At the transition-state theory on HSE06-D3(BJ)//r2SCAN+rVV10 level, (dimethylamino)trimethylsilane adsorbed on a-Al$_{2}$O$_{3}$ with 7.2 F/nm² (1.11 nm² supercell) (remark: not checked against measurements; one patch of a glass that a learned potential made; the slab has a lower form) shows an activation energy for molecular desorption from the Arrhenius equation at 250 °C of 1.76 eV, a log10(k$_{des}$/s⁻¹) for molecular desorption at 150 °C of -1.1, a log10(k$_{des}$/s⁻¹) for molecular desorption at 250 °C of 2.9, a log10(k$_{des}$/s⁻¹) for molecular desorption at 350 °C of 5.6 and a log10(k$_{des}$/s⁻¹) for molecular desorption at 450 °C of 7.5.
According to transition-state theory on r2SCAN+rVV10, (ethylcyclopentadienyl)(pyrrolyl)ruthenium adsorbed on a full inhibitor layer of bis(dimethylamino)dimethylsilane (bound by SiMe2(NMe2)2 → SiC6H17N2* + ½ H2; 1.9 per nm²), less one molecule per cell, on clean (0001) facet of Ru (1.57 nm² supercell) (remark: not checked against measurements; with estimated vibrations) has an activation energy for molecular desorption from the Arrhenius equation at 250 °C of 1.59 eV, a log10 of the prefactor of molecular desorption in s⁻¹ at 250 °C of 18.1, a log10(k$_{des}$/s⁻¹) for molecular desorption at 150 °C of -0.8, a log10(k$_{des}$/s⁻¹) for molecular desorption at 250 °C of 2.8 and a log10(k$_{des}$/s⁻¹) for molecular desorption at 350 °C of 5.2.
According to transition-state theory on ωB97M-V//r2SCAN+rVV10, bis(cyclopentadienyl)ruthenium adsorbed on a full inhibitor layer of acetic acid (bound by AcOH + OH* → C2H3O2* + H2O; 3.4 per nm²) on amorphous SiO$_{2}$ with 4.1 OH/nm² (1.45 nm² supercell) (remark: not checked against measurements; one patch of a glass that a learned potential made; the slab has a lower form; with estimated vibrations) has an activation energy for molecular desorption from the Arrhenius equation at 250 °C of 0.64 eV, a log10(k$_{des}$/s⁻¹) for molecular desorption at 150 °C of 8.7, a log10(k$_{des}$/s⁻¹) for molecular desorption at 250 °C of 10.1 and a log10(k$_{des}$/s⁻¹) for molecular desorption at 350 °C of 11.1.
According to transition-state theory on rev-vdW-DF2//r2SCAN+rVV10, 1-hexyne adsorbed on a-Si$_{3}$N$_{4}$ with an areal density of 4.3 per nm² for NH$_{2}$ and 4.3 per nm² for NH (1.16 nm² supercell) (remark: not checked against measurements; one patch of a glass that a learned potential made; the slab has a lower form) has an activation energy for molecular desorption from the Arrhenius equation at 250 °C of 0.60 eV, a log10(k$_{des}$/s⁻¹) for molecular desorption at 150 °C of 10.0, a log10(k$_{des}$/s⁻¹) for molecular desorption at 250 °C of 11.4, a log10(k$_{des}$/s⁻¹) for molecular desorption at 350 °C of 12.3 and a log10(k$_{des}$/s⁻¹) for molecular desorption at 450 °C of 12.9.
At the transition-state theory on r2SCAN+rVV10 level, tetrakis(dimethylamido)hafnium adsorbed on a full inhibitor layer of 1,3-dimethylimidazol-2-ylidene (bound by IMe → C5H7N2* + ½ H2; 3.4 per nm²) on clean (110) facet of W (1.48 nm² supercell) (remark: not checked against measurements; with estimated vibrations) shows an activation energy for molecular desorption from the Arrhenius equation at 250 °C of 0.64 eV, a log10 of the prefactor of molecular desorption in s⁻¹ at 250 °C of 19.1, a log10(k$_{des}$/s⁻¹) for molecular desorption at 150 °C of 11.5 and a log10(k$_{des}$/s⁻¹) for molecular desorption at 250 °C of 13.0.
According to transition-state theory on r2SCAN+rVV10, MoO2Br2 adsorbed on a full inhibitor layer of bis(dimethylamino)dimethylsilane (bound by SiMe2(NMe2)2 → SiC4H12N* + C2H6N*; 1.1 per nm²) on TiN (100), bare (1.78 nm² supercell) (remark: not checked against measurements; with estimated vibrations) has an activation energy for molecular desorption from the Arrhenius equation at 400 °C of 4.02 eV, a log10 of the prefactor of molecular desorption in s⁻¹ at 400 °C of 19.1, a log10(k$_{des}$/s⁻¹) for molecular desorption at 250 °C of -19.7, a log10(k$_{des}$/s⁻¹) for molecular desorption at 400 °C of -11.1 and a log10(k$_{des}$/s⁻¹) for molecular desorption at 550 °C of -5.6.
According to transition-state theory on rev-vdW-DF2//r2SCAN+rVV10, benzenethiol adsorbed on amorphous HfO$_{2}$ with 6.7 OH/nm² (1.19 nm² supercell) (remark: not checked against measurements; one patch of a glass that a learned potential made) has an activation energy for molecular desorption from the Arrhenius equation at 250 °C of 0.78 eV, a log10(k$_{des}$/s⁻¹) for molecular desorption at 150 °C of 8.3, a log10(k$_{des}$/s⁻¹) for molecular desorption at 250 °C of 10.1, a log10(k$_{des}$/s⁻¹) for molecular desorption at 350 °C of 11.3 and a log10(k$_{des}$/s⁻¹) for molecular desorption at 450 °C of 12.1.
According to transition-state theory on rev-vdW-DF2//r2SCAN+rVV10, MoO2Cl2 adsorbed on a full inhibitor layer of 1,2,4-triazole (bound by triazole → C2H3N3*; 2.6 per nm²), less one molecule per cell, on clean (110) facet of Mo (1.54 nm² supercell) (remark: not checked against measurements; with estimated vibrations) has an activation energy for molecular desorption from the Arrhenius equation at 400 °C of 4.53 eV, a log10(k$_{des}$/s⁻¹) for molecular desorption at 250 °C of -25.5, a log10(k$_{des}$/s⁻¹) for molecular desorption at 400 °C of -15.7 and a log10(k$_{des}$/s⁻¹) for molecular desorption at 550 °C of -9.6.